Calculations on a surface Ge atom (bonded to 3 Ge, and to C of the adsorbate; 0.4 Å below the adsorbate-free surface's top heavy atom) beside the adsorbed product of the step InMe3 → InMe2* + Me* on bare Ge(100) in the p(2×2) buckled-dimer reconstruction (coverage 0.78 per nm²) with r²SCAN+rVV10 (remark: the product may have lower forms) yield a shortest bond length Ge-Ge of 2.46 Å, a longest bond length Ge-Ge of 2.51 Å and a bond length Ge-C (to the adsorbate) of 1.97 Å.